Computed values

formula	space group	method	partial DOS of Ti 3d states at EF per eV and Ti atom	partial DOS of Cr 3d states at EF per eV and Cr atom	partial DOS of Ni 3d states at EF per eV and Ni atom
Ti2CrNi	P4/mmm	DFT-r2SCAN	0.74	0.86	0.49